Within r2SCAN molecular dynamics, the recoil ejection of F from the surface of pristine Mo(110) after an uptake of 10.7 F atoms nm⁻² (5.576 eV F recoil perpendicular to and away from the surface, outermost site, 2 F–Mo surface bonds, cell area 0.84 nm², 0 K, one run) is found to have a maximum force opposing ejection of the F atom of 3.31 eV/Å, an outward normal displacement of F at peak force of 0.54 Å, a polar angle of the outgoing velocity as the F comes free of 1 deg, a parallel kinetic energy E_∥ of F on clearing the surface of 0.00 eV, a kinetic energy of the substrate when F clears the surface of 0.16 eV and a displacement of the most displaced slab atom as the fluorine atom clears the surface of 0.11 Å.